Ga incorporated on the Pb sublattice in cubic Pb1 Pd1 Ti1 [F4̄3m, No. 216] (1 of 8 replaced) was studied in r2SCAN+rVV10 (remark: doubtful), where its cell spin magnetic moment equals 0.000 μ_B and its maximum site-projected spin moment equals 0.000 μ_B.